crystal; symmetry; case; functional; remark; theoretical band gap E_g [eV]
monoclinic UAg₂Tl₂Se₄; C2/m; (010) face, 8.3 Å slab; PBEsol; doubtful: the gap is so narrow that the bands may be crossed or inverted; 0.03